in-plane diffusion of O in the Σ = 7 (321)[-111] symmetric tilt grain boundary of Au (fcc) by PBEsol (remark: the same calculation in r2SCAN missed its lab check) → activation energy including any defect formation (along [-111]) 0.22 eV, activation energy including any defect formation (along [1-45]) 0.53 eV, activation energy in the easiest direction minus the bulk's -0.41 eV, activation energy in the easiest direction minus the bulk's, plus the segregation energy -1.00 eV
clean Mo(100) surface, recoil ejection of Mo from the surface, PKA: outermost Mo, 9 Mo-Mo bonds to the surface, recoil energy 8.699 eV at polar angle 25° from the outward normal, random unblocked azimuth, 0.79 nm² cell, 0 K, single MD trajectory by r²SCAN molecular dynamics → kinetic energy of the Mo along the normal (at 148.22 fs) 0.96 eV, kinetic energy of the Mo along the normal (at 186.66 fs) 0.60 eV, kinetic energy of the Mo along the normal (at 235.38 fs) 0.38 eV
MoF6 + CH3CH2OH → Mo(CH3CH2O)F5 + HF (gas-phase protonolysis) by ωB97M-V//ωB97X-D3(BJ) (remark: this method missed its lab check on activation energies) → activation enthalpy at 298 K (from separated reactants, singlet path) 37.1 kJ/mol
phosphorus grain boundary diffusion in fcc rhodium at the Σ9 (221)[1-10] symmetric tilt GB by PBEsol (remark: the same calculation in r2SCAN missed its lab check) → migration barrier of the pair of substitutional P and a vacancy on Rh sites (along [1-10]) 0.66 eV, migration barrier of the pair of substitutional P and a vacancy on Rh sites (along [11-4]) 1.57 eV, migration barrier of the P interstitial or interstitialcy (along [1-10]) 0.80 eV
rutile (titanium dioxide), Co substitutional on Ti by r2SCAN → unpaired electrons (charge +1) 2, unpaired electrons (charge 0) 1, unpaired electrons (charge -2) 3, unpaired electrons (charge -3) 2, local moment on the Co atom (charge +1, in its PAW sphere) 1.04 μB, local moment on the Co atom (charge 0, in its PAW sphere) 0.84 μB
amorphous oxide of Ga and Zn in the atomic ratio 1:2, Zn atom (bonded to 4 O; 3.13 Å from the defect) at an O vacancy holding one H (charge -1; as H on metal; the missing O was bonded to 1 Ga and 3 Zn; nearest metals Ga at 1.8 Å, Zn at 2.1 Å, Zn at 2.2 Å, Zn at 2.8 Å and Zn at 3.2 Å) by LAK on r²SCAN geometries (remark: such values missed their lab check; a learned potential made the glass; metals trap two of the electrons, and in HSE06 such forms are almost never as stable as charge +1; the sign means little, as η is near 1) → quadrupole coupling C_Q of ⁶⁷Zn -18.4 MHz
a Ge vacancy near the interface of SiO2 on Si0.75Ge0.25(110) strained to Si, 2.9 Å into the Si0.75Ge0.25 from interface 1, at a site bonded to 1 Ge + 3 Si by r2SCAN (remark: one site in one model; not converged with the cell's size; the same calculation in HSE06 missed its lab check) → effective correlation energy U (charge -1) 0.27 eV
Ru(PF3)5(ads) on O-precovered Ru(0001) with an O areal density of 5.0 × 10^14 cm⁻², surface cell area 1.59 nm² by rev-vdW-DF2 → longest Ru-P bond length within the adsorbate 2.27 Å, longest F-P bond length within the adsorbate 1.61 Å
α-Al2O3 in R-3c, C on Al's site, net spin 2 μB at charge +3 and 1 μB at charge +2 by r2SCAN (remark: one charge would lose its carrier to a band; this method missed its lab check) → transition level above valence band (+3/+2) -0.32 eV, transition level below conduction band (+3/+2) 7.48 eV
HfO2 in Pca21, Ti on Hf's site next to interstitial O, charge +2, at a 3-fold site of O, C1 symmetry, local vibrational mode: the 2nd highest of 2, mainly a stretch of O-O by r2SCAN (remark: its lab check passed, but had no case like this) → isotope shift of the harmonic wavenumber (¹⁸O in place of ¹⁶O at both of the defect's O) -24.3 cm-1, isotope shift of the harmonic wavenumber (¹⁸O in place of ¹⁶O at an O 1.48 Å from the defect's O) -23.5 cm-1
a bilayer of WSiGeN4 (N-Si-N-W-N-Ge-N from the bottom) on MoSi2N4 with its upper layer shifted 7/12 of the cell's long diagonal from AbBcBbA AbBcBbA stacking, sites lettered from the bottom, anions in capitals, strained to a common lattice, AbBcBbA BcCaCcB is at 1/3 by r²SCAN+rVV10 (remark: not checked against measurements) → energy relative to AbBcBbA BcCaCcB stacking 7.37 meV per unit cell, interlayer spacing between the facing atomic planes 3.040 Å, electrostatic potential step (vacuum above minus below) -650.5 mV
Si36O75H6 model of amorphous SiO2 with a 1:6 OH-to-Si ratio, reaction Si-O + H2S → Si-SH + H-O of one molecule with one Si-O bond, one representative site, d(Si–O) = 1.61 Å, ∠Si–O–Si = 156°, attacked Si bound to 4 O, leaving O to 2 Si by PBE0-D3(BJ) on r²SCAN+rVV10 geometries (remark: the same calculation in r2SCAN+rVV10 missed its lab check on reaction energies; the glass is a bond-switching model) → reaction energy (from the free gas and the empty glass, negative if favourable) 1.16 eV